DFT results

Formula  Symmetry  Case  Theory  Remark  Result
F_W defect 4.4 Å below the W(110) surface  -  relaxed F position: off-site  rev-vdW-DF2  -  height h of F above the top atoms of the bare surface -3.83 Å; displacement Δr of F from its nominal lattice site 0.94 Å; shortest d(F–W) 2.26 Å; Bader net atomic charge Q(F) -0.78 e; Δr_max (host atoms) 0.08 Å
gas-phase dissociation ZrCl4(PMe3)⁻ → ZrCl3(PMe3)⁻ + Cl  -  -  ωB97M-V//ωB97X-D3(BJ)  not checked against measurements  ΔE of dissociation at 0 K 5.05 eV
cobalt  P63/mmc  (0001) cleavage with Nb replacing Co atoms at the fracture plane, Nb coverage 4.78 atoms nm⁻² or 1 per 4 primitive 1×1 cells, no net cell charge, cleavage through a 1.98 Å interlayer gap  r²SCAN+rVV10 on rescaled PBEsol geometries  the same calculation in PBEsol missed its lab check  segregation energy per Nb atom from the bulk to the relaxed fracture surface (negative for an embrittler) -0.21 eV; relative change in relaxed cleavage energy compared with the pristine crystal -3.1 %
dissociation of adsorbed CH3CHCHC into CH2CHCHC* and H* on Al-terminated Al3Ti(110)  -  -  r²SCAN+rVV10//rev-vdW-DF2  not checked against measurements  reaction energy with each species adsorbed separately 0.31 eV
[Co(C6H4O2)(H2O)4](aq)  -  octahedral, quartet, ligand bound by 2 phenolic O; ligand, in any protonation state: catecholate  B3LYP-D4/C-PCM with no outer waters  -  shortest bond length from Co to the ligand's phenolic O 2.014 Å; longest bond length from Co to the ligand's phenolic O 2.022 Å; min. Co–water bond length 2.172 Å; longest Co–O(H2O) bond 2.248 Å
Ru self-diffusion along the Σ7 (21-30)[0001] symmetric tilt grain boundary in hcp Ru  -  -  RPBE  the same calculation in r2SCAN missed its lab check; may depend on the cell's width  activation energy difference relative to bulk diffusion, along the easiest direction -2.92 eV
interstitial O near the interface of amorphous SiO2 on amorphous InGaZnO4  -  0.4 Å into the amorphous InGaZnO4 from interface 2, bonded to 1 O + 1 Si at charge +1, bonded to 1 Si + 1 Zn at charge -2  HISS  one site in one model; the defect moves or rebonds away from this site; the same calculation in HSE06 missed its lab check  effective Hubbard correlation energy U of the defect at charge 0 1.50 eV
thiophene adsorbed on bare anatase TiO2(101)  -  associative (non-dissociative) adsorption at 0.86 nm⁻²  ωB97M-V//r²SCAN+rVV10  not checked against measurements  E_ads (negative for stable adsorption) -0.72 eV
Hf_ad on free-standing ML h-BN  -  -  dielectric-dependent range-separated hybrid r²SCAN  the conduction band edge is a weakly bound state; such values missed their lab check  Ec − ε(0/+) 4.24 eV; Ec − ε(-/0) 1.07 eV
bare molybdenum(110)  -  reaction C2H5S* → C2H5* + S* at a full inhibitor layer of ethanethiol (bound by EtSH → C2H5S* + ½ H2; 5.9 per nm²), simulation cell cross-section 1.54 nm²  rev-vdW-DF2//r²SCAN+rVV10  r2SCAN+rVV10 missed its lab check on layers' densities and losses; the products may lie far above their lowest places  reaction energy before product desorption 0.17 eV
a-Al2SiO5  -  one H2O molecule, most stable location in one simulation box, center-to-nearest-atom distance in undisturbed glass: 2.09 Å, shortest contact: H···O 1.47 Å  PBE0-D3(BJ) on r²SCAN+rVV10 geometries  not checked against measurements; a learned potential made the glass; bonds of the glass change; for the intact gas, which may also react with the glass  dissolution energy (referenced to the free gas, negative if favorable) -0.91 eV
Li7Ge2  Cmmm  r2SCAN structure, axes c < a < b  PBEsol + Boltzmann transport with a constant mean free path  the same calculation in r2SCAN missed its lab check; so anisotropic that a polycrystal's value can lie far from the mean  apparent carrier concentration from the magnitude of the mean Hall coefficient at 295 K 1.36 ×10²² cm⁻³; 295 K Hall mobility per nm of MFP 0.968 cm²/(V s)
gas-phase reaction AlMe2(OPh) → AlMe2 + OPh  -  -  a collision-limit estimate on r²SCAN-D4//PBE0-D3(BJ)  not checked against measurements  log10 k∞ (s⁻¹), upper bound, 200 °C -25.6; log10 k∞ (s⁻¹), upper bound, 300 °C -17.8; log10 k∞ (s⁻¹), upper bound, 400 °C -12.3
gaseous IrCp(NH3)  -  name: ammine(cyclopentadienyl)iridium  B2GP-PLYP-D3(BJ)//ωB97X-D3(BJ)  the singlet is spin-contaminated, so the true gap is probably about twice this  electronic energy difference (singlet minus triplet) 0.25 eV
the gas-phase dissociation GeH2(SiH3) → GeH(SiH3) + H  -  -  r²SCAN-D4//ωB97X-D3(BJ)  not checked against measurements  energy required to break the bond at T = 0 K 2.72 eV
gas-phase dissociative ionization e⁻ + SnCl3(OSiMe3) → SnCl3⁺ + OSiMe3 + 2 e⁻  -  -  r²SCAN-D4//ωB97X-D3(BJ)  not checked against measurements  Eth (thermochemical, 0 K) 12.40 eV